Simulation summary

| Formula | Symmetry | Functional | Electronic density of states near the Fermi level (within about 0.2 eV) [states/eV per atom] | Degree of spin polarisation around EF [%] | Maximum local spin moment [μ_B] |
|---|---|---|---|---|---|
| Nb5CrMn4 | P4/mmm | HSE06 | 0.303 | -31.78 | 1.789 |